Calculated properties

- MnRuScSi₂ (I-4m2), (100) face, d_slab = 7.7 Å: PET-OMat-S (machine-learned potential) specific surface energy 2.0 J m⁻²
- CsCaMnCl6 (C2): AM05 largest on-site spin moment 3.634 μB
- Ga₂GeTe (I-42d), (110) face, d_slab = 8.4 Å: r²SCAN+rVV10 ionization potential (IP) 4.9 eV
- ordered Hf₂Sn₀.₅Ge₀.₅ (P4/mcc), (101) face, d_slab = 8.4 Å: optPBE-vdW mean density of states in a window of roughly ±0.2 eV centred on EF 0.760 states/eV per atom
- Au₂Ca₂La (P4/mbm), (101) face, d_slab = 7.6 Å: DFT-PBEsol specific surface energy 0.9 J m⁻²
- D022-Ni₃Ti, (100) face, d_slab = 5.3 Å: TM mean density of states in a window of roughly ±0.2 eV centred on EF 1.066 states/eV per atom
- AuCl₃Fr₄ (Cmmm), v_{Fr}× (next to 1 Au and 5 Cl), simulation box of 32 atoms: DFT-PBEsol (remark: doubtful: the moment doesn't fit the electron count, so bands are partly filled on this k-mesh) total magnetic moment per cell 0.581 μB, largest on-site spin moment 0.174 μB
- CaNi₃O₄ (Pm-3n), v_{O}×, simulation box of 32 atoms: SG4 mean density of states in a window of roughly ±0.4 eV centred on EF 0.491 states/eV per atom
- Rb2Li2ZrTe4 (C2): TPSS theoretical largest gap near EF 1.775 eV, theoretical HOMO-LUMO energy gap ΔEHL 1.775 eV
- ordered Rb₀.₈K₀.₂F (I4/mmm): DFT-PBEsol (remark: doubtful) hole conductivity effective mass (directional harmonic mean) 2.723 mₑ
- L12 TiPd3 (Pm-3m), Nb substituting for Ti, 1 in 8: MACE-MPA-0 (machine-learned potential) substitution energy E_sub 1.3 eV
- InPt₂SrZn (I-4m2), v_{Pt}×, simulation box of 25 atoms: DFT-r2SCAN average outward displacement of the defect's nearest neighbors -0.002 Å, largest atomic shift in the host crystal 0.224 Å
- In₂Pd (Fddd), (100) face, d_slab = 8.2 Å: DFT-HSE06 workfunction 4.1 eV
- Nb2W2S7Te (Cm): HSE06+D3(BJ) mean density of states in a window of roughly ±0.4 eV centred on EF 0.351 states/eV per atom
- ceria (CeO₂) (Fm-3m): DFT-r2SCAN theoretical largest gap near EF 2.163 eV, theoretical HOMO-LUMO energy gap ΔEHL 2.163 eV [experiment: band gap 3.2 eV (cubic)]
- Cl₆LiRbTe (P312), Clᵢ×, simulation box of 27 atoms: DFT-r2SCAN total magnetic moment per cell 1 μB
- RhPtAl2 (P4/mmm): DFT-r2SCAN mean density of states in a window of roughly ±0.4 eV centred on EF 0.284 states/eV per atom, Hill shear modulus 97.70 GPa, Hill-averaged Young's modulus 254.2 GPa, Voigt-Reuss-Hill Poisson ratio ν_VRH 0.301, longitudinal sound speed in the polycrystalline material 5.692 km s⁻¹, speed of sound (shear waves, polycrystal) 3.037 km s⁻¹
- ordered ZrIn₀.₅Al₀.₅ (P4/mmm), Zn_{Al}, 1 in every 8 substituted: DFT-PBEsol mean density of states in a window of roughly ±0.4 eV centred on EF 0.679 states/eV per atom
- CuInY₄ (P2₁/m), Sc_{Y} (12-fold site), 1 in every 16 substituted: DFT-HSE06 mean density of states in a window of roughly ±0.4 eV centred on EF 0.624 states/eV per atom
- Al₁₆Ir₇Ti₆ (Fm-3m), Mn_{Ir} (site 1 of 2), 1 in every 7 substituted: optB86b-vdW mean density of states in a window of roughly ±0.4 eV centred on EF 0.589 states/eV per atom, spin polarization near EF -7.68 %, total magnetic moment per cell 2.683 μB, largest on-site spin moment 1.924 μB
- AlBInP₃ (P3m1), (11-20) face, d_slab = 5.6 Å: r²SCAN+D4 ionization potential (IP) 5.1 eV
- Cu₂Hf₄Ti₃Zr₃ (R-3m): DFT-PBEsol mean density of states in a window of roughly ±0.4 eV centred on EF 1.342 states/eV per atom
- Cs₂GeSeTe (P2₁/m), (010) face, d_slab = 8.8 Å: DFT-PBEsol ionization potential (IP) 3.2 eV
- MoO₁₁Ta₂W (R3m), Zr_{Ta} (site 2 of 2), 1 in every 4 substituted: rVV10 total magnetic moment per cell 0.995 μB, largest on-site spin moment 0.229 μB
- FrLiMgTe₂ (I-4m2): DFT-HSE06 enthalpy of formation -1.2 eV atom⁻¹
- SrSn2Te3 (Immm), (010) surface, 9.6 Å film: DFT-PBEsol specific surface energy 0.3 J m⁻²
- Co₄FeNi (P3m1), (11-20) face, d_slab = 3.7 Å: DFT-r2SCAN (remark: doubtful: the cells may differ in a second way, such as a distortion that only some of them made, so their differences needn't come from the stated change) average nearest-neighbor distance 2.348 Å, geometric slab thickness excluding atomic radii 2.494 Å
- Al₇Ni (Fm-3m), Zn_{Al} (next to 12 Al), 1 in every 28 substituted: MS-PBEl (remark: doubtful: it includes the strain energy of another functional's geometry) substitution energy E_sub 0.2 eV
- La₂O₆U (P-3m1), (11-20) face, d_slab = 5.9 Å: DFT-HSE06 theoretical energy gap 3.6 eV
- Bi₂PbPo₄ (R-3m), freestanding sheet, 2 layers thick: DFT (LDA) theoretical energy gap 0.2 eV
- ordered Sn₀.₅Ge₀.₅Se₂ (P-42c), (101) face, d_slab = 15.1 Å: DFT-PBEsol ionization potential (IP) 5.1 eV
- BeCdO2 (I-42d), (110) surface, 6.5 Å film: HSE03 E_vac − E_CBM 3.6 eV